Relaxed structures from a DFT study of a Si vacancy near the interface of Al2O3 on Si(001)

They can include metastable forms and reference structures, such as a clean host or a free molecule. Learned potentials proposed many of the starting structures, and made any amorphous part.

A periodic cell (Al108H8O186Si207, charge -1, net moment 1 μB), relaxed in HSE06:
509
Lattice="10.8885 10.8885 0 -10.8885 10.8885 0 0.0498 0.3116 31.9149" pbc="T T T"
O 1.421 4.229 0.09
O -6.87 7.088 0.134
O 4.013 7.085 0.133
O 1.416 15.105 0.098
Si 0.218 5.292 0.547
Si 5.089 5.917 0.549
Si -4.892 10.428 0.533
Si 6.001 10.425 0.509
Si -2.529 2.592 0.554
Si -5.795 5.919 0.551
Si -2.533 13.47 0.555
Si 0.217 16.169 0.559
Si -0.206 0.462 0.689
Si 2.54 3.177 0.722
Si 3.026 8.242 0.746
Si -3.166 8.767 0.669
Si 7.726 8.762 0.658
Si -0.206 11.351 0.688
Si 2.538 14.057 0.725
Si -7.861 8.24 0.753
Si 1.369 6.949 1.827
Si 6.792 6.968 1.845
Si 6.873 12.22 1.841
Si 1.371 17.832 1.828
Si -1.34 4.167 1.892
Si -4.097 6.971 1.855
Si -1.401 9.705 1.892
Si 9.489 9.702 1.885
Si -4.016 12.22 1.86
Si -1.345 15.046 1.898
Si 1.418 1.542 1.984
Si 4.096 4.329 1.99
Si -6.582 9.659 2.027
Si 4.31 9.662 2.011
Si 1.414 12.427 1.99
Si 4.097 15.215 1.985
Si -2.699 5.588 3.179
Si 0.025 8.311 3.185
Si 2.837 11.026 3.244
Si -5.378 13.717 3.164
Si 5.514 13.714 3.153
Si -2.701 16.475 3.177
Si 0.027 19.199 3.18
Si -0.004 2.852 3.333
Si 2.7 5.644 3.322
Si -8.054 11.03 3.251
Si -0.008 13.735 3.342
Si 2.703 16.529 3.322
Si -5.349 8.254 3.397
Si 5.539 8.255 3.381
Si -2.682 11.018 3.369
Si 8.206 11.02 3.351
Si -4.036 4.199 4.547
Si -1.335 6.948 4.568
Si -9.472 9.656 4.558
Si 1.42 9.656 4.559
Si -6.735 12.412 4.607
Si 4.156 12.41 4.595
Si -4.036 15.092 4.553
Si -1.335 17.837 4.562
Si -1.323 1.487 4.685
Si 1.379 4.231 4.65
Si -6.785 6.937 4.684
Si 4.106 6.942 4.676
Si -4.004 9.627 4.72
Si 6.885 9.628 4.7
Si -1.323 12.375 4.704
Si 1.38 15.119 4.651
Si -2.694 2.873 5.977
Si 2.768 2.858 5.973
Si -5.395 5.538 5.955
Si 5.492 5.545 5.955
Si 0.019 5.597 5.974
Si -8.142 8.317 5.986
Si -2.64 8.264 6.027
Si 2.752 8.318 5.984
Si -10.816 10.997 5.964
Si -5.401 11.031 5.996
Si 0.08 10.994 5.974
Si 5.492 11.028 5.978
Si 2.777 13.743 5.966
Si -2.698 13.767 5.989
Si 0.019 16.49 5.971
Si -2.642 19.161 6.011
Si 1.415 1.473 7.33
Si -1.325 4.22 7.336
Si 4.137 4.206 7.323
Si -4.037 6.893 7.339
Si 1.407 6.94 7.333
Si -1.268 9.643 7.344
Si -6.774 9.661 7.344
Si 4.129 9.662 7.333
Si 1.431 12.365 7.33
Si 6.858 12.379 7.335
Si -1.322 15.118 7.338
Si 4.141 15.087 7.324
Si -4.033 17.795 7.328
Si 1.399 17.831 7.337
Si -1.277 20.537 7.334
Si -4.035 12.389 7.354
Si 0.034 2.833 8.682
Si -2.671 5.556 8.714
Si 2.784 5.567 8.678
Si -5.401 8.277 8.683
Si 0.074 8.293 8.706
Si 5.494 8.282 8.683
Si -8.135 11.001 8.708
Si -2.643 11.011 8.682
Si 2.784 11.006 8.701
Si 8.237 11.009 8.68
Si -5.41 13.749 8.694
Si 0.049 13.729 8.675
Si 5.505 13.742 8.682
Si -2.673 16.464 8.706
Si 2.783 16.452 8.672
Si 0.056 19.192 8.701
Si 1.416 4.194 10.015
Si -1.302 6.943 10.037
Si -4.009 9.637 10.02
Si 6.884 9.635 10.032
Si -6.763 12.367 10.022
Si 4.166 12.37 10.018
Si -4.028 15.096 10.044
Si 1.417 15.09 10.023
Si -1.31 17.847 10.043
Si -1.322 1.474 10.078
Si -4.022 4.183 10.066
Si -6.751 6.904 10.055
Si 4.156 6.905 10.061
Si -9.498 9.641 10.084
Si 1.433 9.638 10.067
Si -1.293 12.369 10.066
Si -5.364 11.028 11.339
Si -5.338 5.572 11.417
Si 0.063 5.57 11.355
Si -2.651 8.286 11.408
Si 2.792 8.262 11.414
Si 0.072 10.989 11.429
Si 5.562 11.046 11.365
Si -8.144 13.695 11.374
Si -2.698 13.723 11.402
Si 2.799 13.713 11.352
Si -5.352 16.444 11.439
Si 0.054 16.477 11.36
Si 2.754 19.139 11.403
Si -2.672 19.168 11.439
Si -2.687 2.826 11.462
Si 0.015 21.879 11.457
Si -6.722 9.647 12.627
Si -1.309 4.258 12.724
Si 4.223 9.662 12.657
Si 1.482 12.354 12.737
Si -6.699 14.98 12.689
Si 4.179 15.046 12.691
Si -1.336 15.145 12.68
Si -3.971 6.928 12.806
Si 1.411 6.882 12.756
Si 9.518 9.642 12.849
Si -1.322 9.651 12.793
Si -9.494 12.355 12.778
Si -4.044 12.357 12.775
Si -3.969 17.788 12.845
Si 1.381 17.781 12.791
Si 6.853 12.342 12.871
Si 0.043 13.781 13.935
Si 2.837 5.441 13.978
Si -5.322 8.41 14.022
Si -8.036 10.972 14.014
Si 2.844 16.38 14.025
Si -0.005 2.894 14.073
Si 0.026 8.236 14.118
Si 5.559 8.384 14.085
Si 2.917 10.971 14.055
Si -2.578 5.572 14.205
Si -2.733 10.982 14.165
Si -5.496 13.593 14.172
Si 5.471 13.753 14.184
Si -2.635 16.365 14.238
Si -0.038 19.116 14.173
Si 8.179 10.989 14.316
Si 4.157 6.931 15.198
Si -6.697 6.979 15.222
Si -9.447 9.629 15.311
Si 1.535 9.569 15.307
Si -1.207 12.371 15.303
Si 1.445 15.016 15.343
Si 1.54 4.078 15.385
Si -4.019 4.213 15.525
Si -4.088 14.942 15.5
Si -1.342 1.613 15.554
Si -4.251 9.845 15.568
Si -6.582 11.983 15.566
Si 4.122 12.36 15.582
Si -1.266 6.961 15.661
Si -1.322 17.753 15.691
Si 6.761 9.625 15.75
Si 0.561 11.35 16.346
Si -10.347 11.451 16.415
Si -8.525 13.014 16.533
Si -5.227 16.675 16.51
Si -5.131 5.972 16.614
Si 2.723 8.063 16.603
Si 2.14 13.119 16.584
O -1.734 13.242 16.594
Si 2.676 18.995 16.574
Si 0.564 5.744 16.716
Si 0.515 16.636 16.74
Si -2.956 8.28 16.872
Si 7.969 13.607 17.031
Si 5.613 11.306 17.117
O 1.572 17.852 17.071
Si -2.927 18.921 17.084
O -4.008 7.038 17.214
O 1.617 6.956 17.156
Si -3.169 13.642 17.271
O -4.076 17.629 17.434
O 6.978 12.265 17.523
H 4.876 5.301 17.678
H 0.076 11.137 17.745
O -3.991 12.304 17.679
O -7.38 8.69 17.805
O 3.633 8.665 17.775
H -10.643 11.145 17.848
H 5.023 16.314 17.77
O 0.484 5 18.185
O -2.343 8.936 18.239
O -8.626 13.183 18.215
O 0.425 15.923 18.214
O 2.07 13.236 18.252
O -2.608 3.379 18.447
O 8.446 8.692 18.473
O -2.899 14.425 18.625
O 5.207 11.252 18.75
Al 1.186 3.607 19.226
Al -4.523 17.107 19.222
O 1.614 10.034 19.266
Al -9.165 11.731 19.316
Al 1.616 11.747 19.34
Al 0.972 14.481 19.286
O -9.3 10.016 19.386
Al 7.016 11.792 19.442
Al -3.935 11.934 19.375
O 2.607 4.693 19.549
Al -7.3 8.319 19.472
Al 3.775 8.292 19.454
O 5.454 7.636 19.572
O -5.525 7.693 19.555
O 8.782 11.527 19.636
O 0.447 2.04 19.745
Al 1.195 6.062 19.664
O 2.409 15.521 19.698
O -3.016 5.694 19.797
Al -1.955 9.621 19.784
O 0.266 12.87 19.772
O -5.328 15.667 19.794
O 5.343 15.678 19.825
Al 1.068 16.916 19.764
O -4.906 10.536 19.886
O -2.316 11.381 19.931
O -2.977 16.64 19.861
Al -4.685 6.233 20.001
O -0.188 7.247 20.002
O 2.279 7.48 19.979
Al 8.623 9.669 19.995
O 2.166 18.324 20.008
Al -3.248 3.824 20.101
O -0.248 18.117 20.145
O 6.575 13.239 20.297
Al -3.524 14.802 20.264
Al 0.981 8.789 20.352
O 6.885 10.191 20.377
Al 0.835 19.667 20.403
Al 4.483 11.05 20.456
O -7.86 11.962 20.529
O 2.942 11.953 20.521
O -4.454 13.193 20.451
Al -1.02 1.633 20.632
Al 4.016 4.532 20.563
O 0.388 4.7 20.554
Al -1.794 6.735 20.579
Al 3.864 15.386 20.61
O 0.16 15.544 20.564
Al -1.839 17.612 20.744
Al -4.953 8.888 20.76
O 4.316 9.358 20.759
O -0.535 9.717 20.765
Al -6.418 10.995 20.766
Al -1.156 12.502 20.765
O -0.701 20.584 20.83
O -2.776 8.332 20.857
O -6.794 9.302 20.873
O -1.801 3.194 21.096
Al 6.089 8.56 21.072
O -1.95 14.035 21.213
O -2.792 19.105 21.169
O -6.726 14.047 21.662
O 4.153 14.002 21.656
O -4.745 6.689 21.756
O 6.117 6.802 21.881
O 3.435 5.587 21.981
O 5.219 11.682 21.954
Al 5.866 13.448 22.047
O 6.954 15.011 22.012
O 3.422 16.498 22.044
O -0.34 0.992 22.135
Al -0.465 4.59 22.064
O -1.817 5.825 22.122
O 1.443 9.197 22.126
Al -7.953 12.827 22.101
Al 2.889 12.817 22.068
O -4.035 15.013 22.121
Al -0.543 15.426 22.141
O -0.365 11.844 22.197
Al -5.085 13.433 22.189
O 1.365 20.085 22.156
O -5.837 11.701 22.257
O -1.869 16.653 22.256
O 1.616 3.152 22.369
O -4.479 9.338 22.404
O 1.585 14.042 22.379
Al -0.143 10.044 22.561
Al -0.238 20.958 22.567
Al 4.672 6.542 22.767
Al -6.187 6.587 22.753
Al -2.75 8.603 22.768
O 6.269 9.214 22.819
Al -2.539 3.196 22.909
Al 2.194 4.722 22.931
Al 6.691 10.997 22.943
O 7.378 12.635 22.89
Al -3.656 5.662 23.032
O 0.727 5.692 23.003
Al 8.188 8.525 22.978
O -3.579 12.613 23.02
Al -2.601 14.07 23.003
Al 2.17 15.606 22.968
O 0.695 16.545 23.007
O -0.934 8.353 23.082
Al -4.247 10.982 23.101
Al -3.71 16.575 23.1
O -0.905 19.23 23.218
O -0.787 3.33 23.345
O 4.003 8.019 23.34
O 8.403 10.302 23.339
O -8.744 11.817 23.308
O 2.147 11.814 23.3
Al 0.503 2.024 23.388
O -6.819 8.08 23.391
Al -8.474 8.755 23.44
Al 0.492 12.881 23.446
O -0.819 14.164 23.422
Al 2.447 8.785 23.461
O -2.577 10.272 23.467
Al -0.004 7.059 23.911
O -3.277 7.287 23.869
O 5.29 13.687 23.981
O -5.428 16.507 24.019
O 5.507 16.524 23.968
Al -0.004 17.903 23.952
O -3.213 18.093 24.04
O -5.664 13.649 24.055
O -2.898 4.457 24.244
Al 5.002 9.234 24.318
O -0.012 10.629 24.341
O -2.957 15.299 24.323
O -0.009 21.596 24.333
O 2.956 4.218 24.438
O 2.97 15.112 24.446
O 5.717 10.898 24.52
O 1.439 7.874 24.59
Al -6.122 9.213 24.629
O -5.259 10.774 24.623
O 1.476 18.682 24.591
Al -6.17 15.155 24.735
Al 4.745 15.169 24.694
O 3.161 9.791 24.775
O -7.846 9.744 24.852
Al 9.22 10.496 24.915
Al -1.654 10.416 24.954
Al -9.018 11.343 25.055
Al 2.024 11.332 25.056
Al -5.951 12.312 25.129
Al 5.027 12.37 25.085
O 0.945 2.162 25.213
O 0.999 13.011 25.241
O -0.63 6.198 25.33
O -0.626 17.046 25.359
Al -2.011 5.114 25.576
Al -3.477 7.709 25.576
O 3.382 12.488 25.636
Al -2.037 15.994 25.607
Al 7.4 7.728 25.715
O 5.715 8.357 25.701
O -7.593 12.443 25.67
Al 2.281 3.174 25.822
O -5.155 8.31 25.776
O -2.304 9.005 25.835
O 8.57 9.085 25.775
Al 2.324 14.055 25.83
Al 1.999 8.492 26.209
O -2.322 11.469 26.245
O 8.598 11.547 26.216
Al 1.956 19.368 26.221
O -3.158 6.174 26.425
O -9.548 10.248 26.522
O 1.432 10.261 26.512
O -6.407 15.26 26.508
O 4.506 15.28 26.478
O -3.158 17.028 26.492
O 1.832 4.916 26.606
O -5.088 12.866 26.59
O 5.846 12.922 26.568
O 1.85 15.791 26.643
O -1.042 4.264 26.805
O 3.461 7.465 26.776
O -1.037 15.135 26.821
O 3.451 18.373 26.777
Al 0.264 5.792 26.918
Al 0.264 16.651 26.925
Al 3.384 5.732 27.076
Al 3.417 16.638 27.076
O 0.798 7.553 27.187
Al -3.565 12.257 27.174
Al 7.344 12.283 27.164
O 0.755 18.43 27.194
Al 8.217 9.775 27.427
Al 5.173 8.142 27.455
Al -2.672 9.757 27.466
Al -5.637 8.139 27.557
O 7.238 8.314 27.726
O -8.152 13.785 27.719
Al -6.178 13.782 27.709
O 2.77 13.778 27.705
Al 4.73 13.788 27.689
Al 0.411 10.876 27.819
O -3.666 8.332 27.877
Al -10.515 10.864 27.854
Al -1.229 3.008 27.99
O -0.954 9.75 28.038
Al -1.242 13.884 27.997
O -0.993 20.633 28.065
Al -3.258 6.619 28.179
O 7.035 10.924 28.218
O -2.956 13.556 28.154
O 7.949 13.566 28.163
Al -3.285 17.503 28.216
O -5.244 6.527 28.276
O 5.645 6.57 28.293
O -3.861 10.922 28.258
O -0.276 12.438 28.346
O -0.283 1.553 28.359
O 4.676 9.449 28.424
O -6.227 9.461 28.447
O -1.435 6.903 28.528
Al -0.232 8.152 28.505
Al -0.259 19.033 28.526
O -1.482 17.815 28.609
O 0.496 5.252 28.68
O 0.481 16.148 28.691
Al 1.893 4.221 28.8
O 3.312 5.294 28.847
O -6.475 12.281 28.828
O 4.436 12.276 28.803
Al 1.892 15.12 28.756
O 3.32 16.18 28.844
O -9.091 10.977 28.987
O 1.81 10.985 28.985
Al -8.202 12.468 28.963
Al 2.71 12.473 28.96
O -5.289 14.688 28.969
O 5.61 14.683 28.968
Al 5.447 10.784 29.143
Al -5.45 10.795 29.173
O -2.925 5.25 29.289
O -2.941 16.123 29.315
Al 4.992 5.416 29.431
Al 4.993 16.288 29.439
Al -3.605 14.532 29.54
Al 7.297 14.548 29.535
Al -1.074 5.429 29.625
Al -1.091 16.312 29.644
O -1.009 3.539 29.681
O -1.016 14.414 29.686
O 1.636 13.647 29.842
O 1.628 2.748 29.87
O 0.601 8.61 29.89
O 0.605 19.502 29.887
Al -0.042 2.117 30.189
Al -0.028 13.003 30.177
Al -9.47 9.968 30.418
Al 1.416 9.97 30.411
O -5.193 10.938 30.886
O 5.712 10.928 30.858
O -10.492 11.351 31.047
O 0.402 11.356 31.046
O -5.383 16.449 31.049
O 5.515 16.454 31.051
O -0.597 6.015 31.181
H -2.699 8.704 31.2
H 8.196 8.697 31.191
O -3.365 14.045 31.162
O 7.535 14.072 31.16
O -0.604 16.892 31.199
H -7.511 13.744 31.545
H 3.367 13.728 31.546
O -8.284 9.626 31.567
O 2.603 9.625 31.558
O -1.103 2.012 31.89
O -1.105 12.896 31.894
